Computed values

According to ωB97M-V/SMD//B3LYP-D4, the first transition state in the aqueous cleavage of the Si-Si bond of Si(OH)3-SiH2OH (a cluster model of silicon) by HF2⁻ (3 further explicit waters, etchant at 1 mol/L, associative path; at this point: Si-F forms and H transfer) has a Si(central)–Si(leaving) Wiberg index of 0.86, an intrinsic atomic orbital partial charge on the central silicon atom of 1.50 e, an IAO charge q(Si) of the leaving atom of 0.74 e and a Wiberg bond index of the forming Si–F bond of 0.20. At the r²SCAN level, the N-C pair (N<sub>O</sub>–C<sub>O</sub>) in α-Al<sub>2</sub>O<sub>3</sub> (R-3c) (charge +3, C1 symmetry, atom: the defect's N, with 1 C and 3 Al as neighbours) shows a largest eigenvalue of the on-site force-constant matrix (all other atoms held fixed) of 57.9 eV/Å², a second-largest eigenvalue of the single-atom Hessian (all other atoms frozen) of 26.7 eV/Å² and a self-force constant along the softest principal axis with the rest of the lattice frozen of 12.5 eV/Å². At the harmonic transition-state theory on RPBE//rev-vdW-DF2 level, the reaction TiF2* → TiF* + F* on Si-terminated C49-TiSi2(021) (axes a < c < b) (remark: the surface itself rearranges) shows a log10 k<sub>fwd</sub> (s⁻¹) at 200 °C of 9.3, a log10 k<sub>fwd</sub> (s⁻¹) at 300 °C of 10.0 and a log10 k<sub>fwd</sub> (s⁻¹) at 400 °C of 10.5. According to HSE06//r2SCAN+rVV10, the removal of one surface atom as SiCl(g) on initially bare Si0.5Ge0.5(100), with buckled dimers (p(2×2)), after adsorbing 3.3 HCl per nm² (cell area 1.23 nm²) (remark: not checked against measurements; an upper bound; one random arrangement of the alloy) has an E<sub>rem</sub>, lowest value among the sites found, any ligands sourced from the surface of 5.53 eV. According to r2SCAN on HSE06 geometries, the vacancy-Al pair (Vac<sub>Zn</sub>–Al<sub>Zn</sub>) in B4 ZnO (charge +1, spin 1, about Cs symmetry, nucleus: Zn with 4 O at 1.93 to 2.01 Å, 2.01 Å from the atom with the most spin, mean of 2 alike) has a ⁶⁷Zn quadrupolar coupling constant C<sub>Q</sub> of 11.0 MHz and a Voronoi atomic spin population ρ of 0.016 electrons. According to optB88-vdW//rev-vdW-DF2, the reaction MoO2I2(g) + 3/8 (CH3)2NNH2(g) → Mo(s) + 3/4 CO2(g) + 3/8 N2(g) + 1/2 H2O(g) + 2 HI(g) (remark: this method missed its lab check, putting depositions too far uphill) has an electronic energy of reaction of 1.63 eV, a Gibbs free energy of reaction at 200 °C and 1 bar partial pressure of each gas of -0.03 eV, a Gibbs free energy of reaction at 300 °C and 1 bar partial pressure of each gas of -0.32 eV and a Gibbs free energy of reaction at 400 °C and 1 bar partial pressure of each gas of -0.61 eV. According to HSE, S on the O site in ZnGaInO<sub>4</sub> (P2/m) (Ga and Zn ordered in rows, charge +3, spin 1/2, on the O site with 3 In and 1 Zn at a mean 2.12 Å, about C1 symmetry, nucleus: Zn with 3 O at 1.85 to 1.99 Å and 1 S at 2.37 Å, 2.37 Å from the atom with the most spin) (remark: this charge is never the stable one; the isotropic part lacks core polarization) has a ⁶⁷Zn isotropic hyperfine interaction A<sub>iso</sub> of -3.05 MHz and a ⁶⁷Zn anisotropic hyperfine constant b (A∥ = a + 2b) of 3.09 MHz. At the r2SCAN + T-matrix and Boltzmann transport level, Nb on the Ga site in ZB GaAs (charge state 0, 2 unpaired spins, defect concentration 1e20 cm⁻³) (remark: this method missed its lab check; leaves out scattering by the defect's spin or reorientation) shows a phonon thermal conductivity at 300 K with the defect's mass mismatch but unchanged force constants of 40.3 W/(m K) and a lattice thermal conductivity κ<sub>L</sub> at 300 K including only the force-constant perturbation of the defect of 32.3 W/(m K). At the scalar-relativistic PBE0 level, a pair of neutral Cu and W atoms in vacuum (different orbitals for different spins, lowest state found) (remark: unlike r2SCAN's) shows a net unpaired electron count at an internuclear distance of 0.5 Å of 1. At the r²SCAN level, GaN (P63mc) (wurtzite structure, in compression along [2-1-10], other stresses relaxed) (remark: past the first instability in r2SCAN) shows a lowest vibrational frequency of a small supercell strained 16% in compression (rigid translations removed, imaginary shown as negative) of 2.52 THz and a lowest vibrational frequency of a small supercell strained 26% in compression (rigid translations removed, imaginary shown as negative) of -5.42 THz. According to rev-vdW-DF2, the reaction NO* → N* + O* on Co/Si-terminated CoSi(100) has a nitrogen-oxygen distance in the activated complex (bond being broken) of 1.62 Å, a magnitude of the TS imaginary frequency with the slab atoms held fixed of 367 cm⁻¹, a Q<sub>ads</sub>^TS (Bader, net) of -1.90 e and a ZPVE correction to the forward barrier height of -0.07 eV. At the scalar-relativistic LDA level, a pair of neutral Xe and Bi atoms in vacuum (ΔE = E<sub>pair</sub> − ΣE_atom, lowest electronic state identified) (remark: not checked against measurements; lacks spin-orbit coupling, which matters here) shows an interatomic potential at 2 Å of 9.998 eV, an interatomic potential at 2.2 Å of 4.821 eV, an interatomic potential at 2.4 Å of 2.325 eV, an interatomic potential at 2.6 Å of 1.206 eV, an interatomic potential at 2.8 Å of 0.779 eV and an interatomic potential at 3 Å of 0.455 eV. At the harmonic transition-state theory on r2SCAN+rVV10//rev-vdW-DF2 level, the elementary step SiCl<sub>3</sub>N(CH<sub>3</sub>)<sub>2</sub>* → N(CH<sub>3</sub>)<sub>2</sub>* + SiCl<sub>3</sub>* over the Si termination of hexagonal MoSi<sub>2</sub>(10-11) (remark: the same calculation in rev-vdW-DF2 missed its lab check on barriers) shows a log10 k<sub>fwd</sub> (s⁻¹) at 200 °C of -0.1, a log10 k<sub>fwd</sub> (s⁻¹) at 300 °C of 1.8, a log10 k<sub>fwd</sub> (s⁻¹) at 400 °C of 3.2, a log10 of the reverse rate constant in s⁻¹ at 300 °C, per site at unit coverages of -2.2 and a common logarithm of the reaction probability per molecule striking the surface from the gas at 300 °C of -10.1. At the PBE0-D3(BJ) level, the gas-phase reaction Ni(CO)3(OH2) → Ni(CO)2(OH2) + CO shows a Ni-L bond length in the reactant (L = leaving ligand, bound through C) of 1.781 Å, an overall Wiberg-Mayer bond order between the leaving ligand and the rest of the complex of 0.71, a relaxed force constant of the bond that breaks of 236 N/m, a Bader charge of the leaving ligand in the reactant of -0.18 e and a vertical electronic dissociation energy (unrelaxed fragments) of 178 kJ mol⁻¹. At the LAK on r2SCAN geometries level, an In atom (bonded to 6 O at 2.12 to 2.39 Å) in amorphous In-Zn oxide (In:Zn = 2:1) (defect-free, quenched sample 2) (remark: such values missed their lab check, which had only other elements; a learned potential made the glass) shows a ¹¹⁵In C_Q of 220 MHz. At the r2SCAN+rVV10 level, a C atom (bonded to 3 H and C; 1.8 Å below the adsorbate-free surface's top heavy atom) of intact adsorbed Hf(MeCp)2Me(OMe) on dried amorphous SiO<sub>2</sub> surface with strained, exposed Si and a free OH density of 1.4 nm⁻² (adsorbate coverage of 0.69 per nm²) (remark: one small patch, and a learned potential made the glass; the surface is metastable, as it has a lower form) shows a C-H bond distance of 1.09 Å and a bonded C–C distance of 1.49 Å. According to PBE0-D3(BJ)//ωB97X-D3(BJ), gaseous PtF (name: platinum monofluoride) (remark: not checked against measurements; includes a large, rough spin-orbit shift) has a vertical ionization potential of 9.95 eV and a vertical detachment energy of the anion of 2.17 eV. According to PBEsol ΔSCF on r2SCAN geometries, the H-vacancy pair (H<sub>i</sub>–Vac<sub>N</sub>) in beta-Si<sub>3</sub>N<sub>4</sub> (P6<sub>3</sub>/m) (charge -2, on the N site with 3 Si at 1.73 to 1.74 Å, atom: N with 3 Si at 1.69 to 1.95 Å, 2.5 Å from the defect) (remark: such values missed their lab check) has a N 1s binding energy shift with respect to the corresponding site in the pristine bulk of -2.01 eV and a ΔE<sub>B</sub>(N 1s) relative to the perfect-crystal N site average of -1.92 eV. According to HSE06 on r2SCAN geometries, an O atom (neighbours Zn at 1.89 Å (which has 5 O), Zn at 2.06 Å (5 O), In at 2.14 Å (5 O), In at 2.47 Å (5 O); 2.85 Å from the defect) at interstitial H (charge -1; as H on metal; nearest metals In at 1.8 Å, In at 1.9 Å, Ga at 2.8 Å, In at 3.4 Å and Ga at 3.5 Å) in In-Ga-Zn oxide (amorphous, 2:1:1 metal atomic ratio) (remark: such values missed their lab check; a learned potential made the glass; usually not the lowest form at this charge) has a ¹⁷O NMR quadrupolar coupling parameter C_Q of 2.26 MHz and an electric field gradient asymmetry parameter of 0.45. According to ωB97M-V//ωB97X-D3(BJ), the gas-phase reaction HfCpCl3 + B(OH)(OSiH3)2 → Hf(OB(OSiH3)2)Cl3 + CpH (second reactant: a molecular model of boron's hydroxyl; surface modeled: silica) (remark: not checked against measurements) has a ΔH<sub>rxn</sub> at 298 K of 29.0 kJ mol⁻¹, a ΔG<sub>r</sub> at 1 bar and 100 °C of 29.1 kJ mol⁻¹, a ΔG<sub>r</sub> at 1 bar and 200 °C of 30.1 kJ mol⁻¹, a ΔG<sub>r</sub> at 1 bar and 300 °C of 31.2 kJ mol⁻¹ and a ΔG<sub>r</sub> at 1 bar and 400 °C of 32.5 kJ mol⁻¹. At the r²SCAN level, Hg on the In site in bixbyite In<sub>2</sub>O<sub>3</sub> (minimum-energy configuration at every charge state) (remark: not checked against measurements) shows a lowest principal elastic dipole moment at charge -1 and E<sub>F</sub> = E<sub>v</sub> (positive sign: defect expands the lattice) of 6.1 eV, a middle eigenvalue of the elastic dipole tensor, charge state -1, E<sub>F</sub> at the valence band maximum (positive for lattice expansion) of 7.7 eV and a largest principal value of the elastic dipole tensor in charge state -1 with the Fermi level at the VBM (positive for lattice expansion) of 7.7 eV. According to scalar-relativistic LDA, a pair of neutral Kr and Re atoms in vacuum (ΔE = E<sub>pair</sub> − ΣE_atom, lowest electronic state identified) (remark: not checked against measurements) has an interatomic potential at 0.35 Å of 9169.8 eV, an interatomic potential at 0.4 Å of 6285.1 eV, an interatomic potential at 0.45 Å of 4434.6 eV, an interatomic potential at 0.5 Å of 3165.2 eV, an interatomic potential at 0.6 Å of 1657.1 eV and an interatomic potential at 0.7 Å of 935.5 eV. According to rev-vdW-DF2, Hf(HN(CH3)2)(N(CH3)2)(NH) adsorbed on Hf/N-terminated HfN(100) (remark: the program warned about an electronic state) has a shortest Hf–N bond length between adsorbate and surface of 2.12 Å, a shortest Hf(adsorbate)–Hf(surface) bond length of 3.08 Å, a shortest N–Hf bond length between adsorbate and surface of 2.14 Å, a longest Hf-N bond length in the adsorbate of 2.42 Å and a longest C-N bond length in the adsorbate of 1.48 Å. At the transition-state theory on r2SCAN+rVV10 (no better than guessing on published processes) level, the initial uptake of tricarbonyl(trimethylenemethane)ruthenium after the inhibitor 3-hexyne (100 Pa; a layer with a one-molecule gap in each cell wherever it stays) on clean (0001) surface of ruthenium in comparison with amorphous Ta<sub>2</sub>O<sub>5</sub> bearing 4.7 OH per square nanometer (precursor pressure of 10 Pa) (remark: this method missed its lab check on sticking probabilities; first steps on ideal surfaces, not a film's selectivity; one patch of a glass that a learned potential made; the limits are for a further step that takes 1 s or no time; the slab has a lower form; this approach missed its lab check on selectivity; uptake on Ru(0001) is rough; uptake on Ta2O5 may be too low) shows a lower limit of the common logarithm of the Ru(0001)-to-Ta<sub>2</sub>O<sub>5</sub> uptake-rate ratio at 150 °C of -4.8, a lower limit of the common logarithm of the Ru(0001)-to-Ta<sub>2</sub>O<sub>5</sub> uptake-rate ratio at 250 °C of -3.9, a lower limit of the common logarithm of the Ru(0001)-to-Ta<sub>2</sub>O<sub>5</sub> uptake-rate ratio at 350 °C of -3.3, an upper limit of log10 of the uptake rate on Ru(0001) over that on Ta<sub>2</sub>O<sub>5</sub> at 150 °C of -3.7, an upper limit of log10 of the uptake rate on Ru(0001) over that on Ta<sub>2</sub>O<sub>5</sub> at 250 °C of -0.4 and an upper limit of log10 of the uptake rate on Ru(0001) over that on Ta<sub>2</sub>O<sub>5</sub> at 350 °C of 1.1. At the rev-vdW-DF2 level, the reaction Al(EtCp)I* → AlI* + (EtCp)* on Al/Co-terminated CoAl(110) (remark: this method missed its lab check) shows a forward activation barrier from the adsorbed reactant of 0.52 eV. According to CCSD(T)//ωB97X-D3(BJ), the gas-phase ion-pair formation e⁻ + SnH3(OiPr) → SnH2(OiPr)⁺ + H⁻ + e⁻ (remark: not checked against measurements) has an E<sub>th</sub> (thermochemical, 0 K) of 9.55 eV. At the r2SCAN with semicore states level, an O atom (bonded to 2 In and 2 Zn at 2.00 to 2.40 Å) in In-Ga-Zn oxide (amorphous, 1:1:2 metal atomic ratio) (quenched sample no. 2, free of defects) (remark: such values missed their lab check; a learned potential made the glass) shows a ¹⁷O NMR quadrupolar coupling parameter C_Q of -2.19 MHz. According to rev-vdW-DF2, a 5-layer stack of WS2 in AbA CaC AbA BcB CaC stacking (stacking sequence read from the bottom up, capital letters denote anions) (remark: not checked against measurements) has a lattice constant set equal to that of the freestanding monolayer of 3.170 Å, an interlayer binding energy E<sub>b</sub> per interface of 22.54 meV/Å², a dipole potential step (upper vacuum relative to lower vacuum) of -122.3 mV and a 2D sheet polarization normal to the plane (positive toward the top) of -1.083 pC/m. According to ωB97M-V//r2SCAN+rVV10, the reaction BH2* → BH* + H* (decomposition of an adsorbed fragment; the group's H moves to a surface C atom that is bonded to its site) at two bonded surface atoms (Si-BH2 and bare C) on otherwise H-covered 4H-SiC(11-20) (surface supercell of 1.07 nm²) (remark: not checked against measurements; other bonds change too; the initial surface has a lower form; the surface rearranged as it relaxed) has an energy change of the reaction of -0.03 eV. According to PBE0-D3(BJ)//ωB97X-D3(BJ), the polar dissociation of an isolated SO(OH)<sub>2</sub> molecule to SO<sub>2</sub>(OH)⁺ and H⁻ by electron impact (parent molecule: sulfurous acid) (remark: not checked against measurements) has an E<sub>th</sub> (thermochemical, 0 K) of 12.60 eV. At the B2GP-PLYP-D3(BJ)//ωB97X-D3(BJ) level, the gas-phase ion-pair formation e⁻ + GaMe2(OCH2CF3) → GaMe(OCH2CF3)⁺ + CH3⁻ + e⁻ (remark: not checked against measurements) shows an E<sub>th</sub> (thermochemical, 0 K) of 9.73 eV. According to rev-vdW-DF2, scission of surface-bound CH<sub>3</sub>NC(CH<sub>3</sub>)NCH<sub>2</sub> into surface-bound CH<sub>3</sub>CNCH<sub>3</sub> and CH<sub>2</sub>N on the Al termination of θ-CuAl<sub>2</sub>(001) has a nitrogen-carbon distance in the activated complex (bond being broken) of 1.90 Å, a magnitude of the TS imaginary frequency with the slab atoms held fixed of 203 cm⁻¹, a Q<sub>ads</sub>^TS (Bader, net) of -2.86 e and a ZPVE correction to the forward barrier height of -0.10 eV.